formula & system & theory & remark & result \\
\hline
Zn$_2$SnO$_4$ (P$_{4122}$) doped with 3.1×10^21 cm^-3 Si on Zn sites (12.5% substitution) & ordered neutral dopants, site CN = 4 (O neighbors), undoped-host lattice (r2SCAN), site sym. 1, w/o SOC & r2SCAN & not checked against measurements; the host is distorted throughout the cell & calculated mean energy of the in-gap impurity band above the valence band maximum 2.21 eV; calculated minimum energy E$_{min}$ of the impurity-derived gap states (vs. VBM) 1.19 eV; calculated upper edge of the dopant-induced band in the gap with respect to the valence-band maximum 2.55 eV; electron filling of the in-gap dopant band 100 %; dopant (Si) contribution to the in-gap defect band 2 %; projection of the in-gap impurity band onto the atoms adjacent to Si 17 % \\
heavily doped AlP (F-43m) with 1.56% substitution of Al by Cd ([Cd] = 3.8×10²⁰ cm⁻³) & periodically doped with neutral impurities, r2SCAN cell parameters from before doping, excluding SOC & TASK on r²SCAN geometries & not checked against measurements; its carriers are neither clearly free nor bound; the valence band edge is ill-defined & calculated mean energy of the in-gap impurity band above the valence band maximum 0.08 eV; calculated minimum energy E$_{min}$ of the impurity-derived gap states (vs. VBM) 0.05 eV; calculated upper edge of the dopant-induced band in the gap with respect to the valence-band maximum 0.15 eV; electron filling of the in-gap dopant band 68 %; dopant (Cd) contribution to the in-gap defect band 8 %; projection of the in-gap impurity band onto the atoms adjacent to Cd 32 % \\